First-principles data

CuPt-ordered GaAlAs2(11-20) surface, 4.0 Å slab / LDA (remark: doubtful: it includes the strain energy of another functional's geometry) / surface energy 0.74 J/m²
tetragonal MgHf2N3I(110) surface (space group P4/mmm), 6.7 Å slab / LDA (remark: doubtful: it includes the strain energy of another functional's geometry) / surface energy 1.18 J/m²
Fe6AlAsN2 (space group I-42m), (100) surface, 5.2 Å film / PET-OMat-S (machine-learned potential) / surface energy 1.58 J/m²
orthorhombic BPC2(110) surface (space group P2221), 14.3 Å slab / GGA-PBEsol / surface energy 2.09 J/m²
hexagonal RbPb2AsBr2(11-20) surface (space group P-6m2), 8.6 Å slab / GGA-PBEsol / surface energy 0.27 J/m²
wurtzite CdSe(10-10) surface, 3.7 Å slab / SevenNet-l3i5 (machine-learned potential) / surface energy 0.20 J/m²
B31 NiSi(001) surface, 14.0 Å slab / WC (remark: doubtful: it includes the strain energy of another functional's geometry) / surface energy 2.23 J/m²
MnFe (space group P4/mmm), (101) surface, 11.9 Å film / PET-OMat-S (machine-learned potential) / surface energy 2.51 J/m²
trigonal CrFe2(10-10) surface (space group P-3m1), 10.3 Å slab / PET-OMat-S (machine-learned potential) / surface energy 2.86 J/m²
CsGaS2-mC16(001) surface, 5.5 Å slab / PET-OMat-S+D3(BJ) (machine-learned potential) / surface energy 0.45 J/m²
tetragonal In5As3Sb2(100) surface (space group I-4m2), 6.7 Å slab / MACE-MPA-0+D3(BJ) (machine-learned potential) / surface energy 0.63 J/m²
orthorhombic Al3P2As(100) surface (space group Imm2), 7.8 Å slab / PET-OMAD-S (machine-learned potential) / surface energy 0.93 J/m²
monoclinic AgAsO2(001) surface (space group C2), 18.9 Å slab / r²SCAN (remark: doubtful: it includes the strain energy of another functional's geometry) / surface energy 0.36 J/m²
tetragonal CsTlClI(110) surface (space group P4mm), 10.6 Å slab / GGA-PBE / surface energy 0.07 J/m²
tetragonal NiZnAl4(100) surface (space group I422), 9.1 Å slab / GGA-PBEsol / surface energy 1.28 J/m²
tetragonal Na3BiO4(100) surface (space group I-42m), 13.1 Å slab / MACE-MPA-0 (machine-learned potential) / surface energy 0.64 J/m²
orthorhombic In2AlAs2Sb(010) surface (space group Imm2), 4.3 Å slab / LDA (remark: doubtful: it includes the strain energy of another functional's geometry) / surface energy 0.57 J/m²
monoclinic ZrO2 (space group P21/c), (010) surface, 10.5 Å film / optB88-vdW (remark: doubtful: it includes the strain energy of another functional's geometry) / surface energy 2.58 J/m²; vs expt.: ZrO2 (monoclinic, P21/c): mean surface energy = 1.9 J/m² (surface enthalpy, derived from experimental data)
monoclinic GaAlS3(010) surface (space group Cc), 9.6 Å slab / PET-MAD-S 1.6 (machine-learned potential) / surface energy 0.56 J/m²
Co3Ni2Si10 (space group C2/m), (100) surface, 10.9 Å film / r²SCAN / surface energy 2.08 J/m²
cubic Al2Ti(111) surface (space group Fm-3m), 17.8 Å slab / GGA-PBE / surface energy 1.24 J/m²
L12 Pd3Sn(111) surface (space group Pm-3m), 7.0 Å slab / GGA-PBE / surface energy 1.10 J/m²
1T-PtTe2(10-10) surface, 3.5 Å slab / GGA-PBEsol / surface energy 0.42 J/m²
zincblende ZnS(110) surface (space group F-43m), 17.1 Å slab / GGA-PBEsol / surface energy 0.54 J/m²
tetragonal MnGaGe(100) surface (space group P4/nmm), 7.9 Å slab / GGA-PBE / surface energy 1.08 J/m²
tetragonal SrCuNiAs2(100) surface (space group I-4m2), 8.3 Å slab / PET-OMat-S (machine-learned potential) / surface energy 0.75 J/m²
CuPt-ordered In2AsSb(11-20) surface, 6.6 Å slab / vdW-DF-C09 (remark: doubtful: it includes the strain energy of another functional's geometry) / surface energy 0.58 J/m²
rhombohedral CdGeO3(11-20) surface (space group R-3c), 5.3 Å slab / r²SCAN / surface energy 0.80 J/m²
orthorhombic Ga2SeS(100) surface (space group Pmn21), 9.3 Å slab / r²SCAN / surface energy 0.59 J/m²
monoclinic Mg5ZnO6(100) surface (space group C2/m), 19.0 Å slab / SevenNet-l3i5 (machine-learned potential) / surface energy 0.83 J/m²
orthorhombic BaPd2SbBi(010) surface (space group Pmm2), 7.3 Å slab / SevenNet-0 (machine-learned potential) / surface energy 0.44 J/m²
tetragonal VMnC(100) surface (space group I-4m2), 5.9 Å slab / MACE-MPA-0 (machine-learned potential) / surface energy 2.08 J/m²